Simulation summary

Nb2N3 [Pnma] | DFT (PBE) | mean atomic volume 10.1 A^3/atom
BaFePdAs2 [I4/mmm], transition: Néel | PBE force theorem, mean field | mean-field Néel temperature from the magnetic force theorem 550 K
CdB6O10 [C2] | DFT (r2SCAN) | computed smallest direct band-gap energy Eg,dir 4.85 eV
BiCuO2 [P21/m] | optB86b-vdW | formation enthalpy -0.99 eV atom⁻¹
CaCr2As2 [I4/mmm] | DFT (r2SCAN) | mean atomic volume 19.4 A^3/atom
Hg2O (mercury(I) oxide) [Cmcm] | DFT (PBEsol) | mean atomic volume 19.6 A^3/atom
Ni2Si (dinickel silicide) [Pnma] | the RPA on formation and cohesion (on PBEsol's orbitals) | formation energy in the random phase approximation -0.46 eV atom⁻¹ [expt.: formation enthalpy = -33.6 kcal/mol (298 K)]
Fe4Co5Ge3 [Pmmm] | DFT (r2SCAN) | net magnetic moment μ 1.44 Bohr magnetons per atom